DFT results

Q: What does PBEsol give for Sn substituting for Co at the Σ11 (113)[1-10] symmetric tilt grain boundary in fluorite CoSi2 (one solute atom per 0.94 nm²) (remark: not checked against measurements)?
A: The solute binding energy at the most stable site relative to a substitutional site in bulk CoSi2, negative if bound is -0.98 eV.